First-principles data

At the ωB97M-V/C-PCM//B3LYP-D4 with no outer waters and a literature proton hydration energy level, the acid dissociation [Ru(C10H12N2O8)(H2O)]⁻ ⇌ [Ru(C10H12N2O8)(OH)]²⁻ + H⁺ in aqueous solution (ligand, in any protonation state: ethylenediaminetetraacetate) (remark: the same calculation in ωB97M-V/SMD missed its lab check) shows an acidity constant pK_a at 25 °C of 10.7. At the r²SCAN-D4/SMD//B3LYP-D4 with no outer waters and a literature proton hydration energy level, the formation of neutral [Co(C4H3O6)(H2O)3] plus H2O and H⁺ from the [Co(C4H4O6)(H2O)4]⁺ cation in water (ligand, in any protonation state: L-tartrate) (remark: the same calculation in ωB97M-V/SMD missed its lab check; the method's mean absolute error on like measurements is 4.0 log units) shows an acidity constant pK_a at 25 °C of -2.8. At the PBE0-D3(BJ)/SMD//B3LYP-D4 with no outer waters and a literature proton hydration energy level, the aqueous equilibrium [Sc(C5H7O2)(H2O)5]²⁺ ⇌ [Sc(C5H7O2)(OH)(H2O)3]⁺ + H2O + H⁺ (ligand, in any protonation state: acetylacetonate) (remark: the same calculation in ωB97M-V/SMD missed its lab check; the method's mean absolute error on like measurements is 4.1 log units) shows an acidity constant pK_a at 25 °C of 1.9. At the PBE0-D3(BJ)/SMD//B3LYP-D4 with no outer waters and a literature proton hydration energy level, the aqueous equilibrium [Co(C10H12N2O8)(H2O)]²⁻ ⇌ [Co(C10H12N2O8)(OH)]³⁻ + H⁺ (ligand, in any protonation state: ethylenediaminetetraacetate) (remark: the same calculation in ωB97M-V/SMD missed its lab check; the method's mean absolute error on like measurements is 4.1 log units) shows an acidity constant pK_a at 25 °C of 19.3. At the LC-ωPBE-D3(BJ)/SMD//B3LYP-D4 with no outer waters and a literature proton hydration energy level, the acid dissociation [TiO(C4H6O6)(H2O)4]²⁺ ⇌ [Ti(C4H5O6)(OH)2(H2O)2]⁺ + H2O + H⁺ in water (ligand, in any protonation state: L-tartrate) (remark: the same calculation in ωB97M-V/SMD missed its lab check; the method's mean absolute error on like measurements is 4.1 log units) shows an acidity constant pK_a at 25 °C of -4.6. At the DLPNO-CCSD(T)/CBS//B3LYP-D4 plus ωB97M-V/SMD solvation with no outer waters and a literature proton hydration energy level, the acid dissociation [TeO(C2H4NO2)(OH)4]⁻ ⇌ [TeO2(C2H4NO2)(OH)3]²⁻ + H⁺ in aqueous solution (ligand, in any protonation state: glycinate) (remark: the same calculation in ωB97M-V/SMD missed its lab check; the method's mean absolute error on like measurements is 4.4 log units) shows an acidity constant pK_a at 25 °C of 13.5. At the ωB97M-V/SMD//B3LYP-D4 with no outer waters and a literature proton hydration energy level, [As(C2O4)(OH)](aq) + H2O ⇌ [As(C2O4)(OH)2]⁻(aq) + H⁺(aq) (ligand, in any protonation state: oxalate) (remark: this method missed its lab check; the method's mean absolute error on like measurements is 4.1 log units) shows an acidity constant pK_a at 25 °C of 1.6 and a standard Gibbs energy of reaction (ΔrG°) at 25 °C of 9.4 kJ mol⁻¹. According to ωB97M-V/SMD//B3LYP-D4 with no outer waters and a literature proton hydration energy, the aqueous equilibrium [Au(C2H8NO)(OH)(H2O)2]³⁺ ⇌ [Au(C2H6NO)(H2O)2]²⁺ + H2O + H⁺ (ligand, in any protonation state: ethanolamine) (remark: this method missed its lab check; the method's mean absolute error on like measurements is 4.1 log units; a structure keeps a stray imaginary mode) has an acidity constant pK_a at 25 °C of -15.0 and a standard Gibbs energy of reaction (ΔrG°) at 25 °C of -85.5 kJ mol⁻¹.